DFT results

compound & system & functional & remark & classical barrier for hole capture at charge state 0 (configuration-coordinate diagram) [eV] \\
\hline
Si & O–N defect pair ($\mathrm{O_{i}}$–$\mathrm{N_{Si}}$), M$_{tot}$ = 0 μ_B at q = +1, M$_{tot}$ = 1 μ_B at q = 0 & DD-r²SCAN & one vibration describes it poorly; such barriers missed their lab check, and real ones can be far lower & 0.03 \\